At the PBEsol level, CoPd4Ni2Cu in P4mm (ε_biax = +2% in the (001) plane, all other strains zero) (remark: doubtful: the k-mesh, or the interpolation on it, may be too coarse) shows a net spin moment of 0.58 μB/atom.
According to AM05, CrPt2Cd in P4/mmm has a net spin moment of 0.00 μB/atom.
At the HSE06 level, ZrTaCoSi2 in I-4m2 shows a net spin moment of 0.45 μB/atom.
According to TPSS, NbFeIrNi in Pmmm (-3% (001) biaxial strain) has a net spin moment of 0.38 μB/atom.